When Y<sub>5</sub>S<sub>6</sub> (C2/m, monoclinic) (shear strain of +3.38% between the [010] and [001] directions) is calculated with DFT-r2SCAN, the electronic density of states near the Fermi level (within about 0.4 eV) is 0.352 states/eV per atom, the total energy per atom referenced to zero strain is 3.946 meV per atom and the shear component of the stress tensor is 1.652 GPa. When NiTi (P-3) (+2.25% shear strain between [0001] and [1-100]) is calculated with HISS, the electronic density of states near the Fermi level (within about 0.4 eV) is 0.612 states/eV per atom. We ran DFT (LDA) on TaPt3Se6Te2 (P3m1) and found that its electronic density of states near the Fermi level (within about 0.4 eV) is 0.445 states/eV per atom. We ran DFT-r2SCAN on TaMoCN (P3m1, trigonal) (ε<sub>biax</sub> = +1% in the (0001) plane, all other strains zero) and found that its electronic density of states near the Fermi level (within about 0.4 eV) is 0.397 states/eV per atom, its total energy per atom referenced to zero strain is 5.265 meV per atom and its mean biaxial stress (tension positive) is 7.634 GPa. When Ni<sub>5</sub>Ge (Cmme, orthorhombic) (FM spin arrangement) is calculated with DFT-r2SCAN, the electronic density of states near the Fermi level (within about 0.4 eV) is 1.031 states/eV per atom, the spin polarization around the Fermi energy is -49.28 % and the maximum spin magnetic moment on a single atom is 0.545 μB. We ran DFT-HSE06 on AlB<sub>5</sub>N<sub>3</sub>Sb<sub>3</sub> (Amm2, orthorhombic) (using the AlB<sub>5</sub>N<sub>3</sub>As<sub>3</sub> cell parameters) (remark: doubtful) and found that its electronic density of states near the Fermi level (within about 0.4 eV) is 0.193 states/eV per atom. We ran DFT-r2SCAN on Ti<sub>2</sub>NbCo<sub>8</sub>Al (Fmmm, orthorhombic) (ε<sub>biax</sub> = +2% in the (001) plane, all other strains zero) and found that its electronic density of states near the Fermi level (within about 0.4 eV) is 0.930 states/eV per atom, its total energy per atom referenced to zero strain is 14.19 meV per atom and its mean biaxial stress (tension positive) is 9.230 GPa. When MnFeCo3Ni3 (Cccm) (+1% biaxial strain in the (001) plane) is calculated with DFT-r2SCAN, the electronic density of states near the Fermi level (within about 0.4 eV) is 0.682 states/eV per atom, the spin polarization around the Fermi energy is -57.11 %, the maximum spin magnetic moment on a single atom is 3.535 μB, the total energy per atom referenced to zero strain is 1.239 meV per atom and the mean biaxial stress (tension positive) is 1.648 GPa.